Calculated properties

We ran LDA on orthorhombic PbCdS₂ (100) in Pmn2₁ (5.8 Å thick) and found that its electron affinity is 4.56 eV. When a free-standing 2D crystal of monoclinic In₃GaSe₃S in Pm (number of layers: 1) is calculated with r2SCAN (remark: doubtful), the electron affinity is 4.08 eV.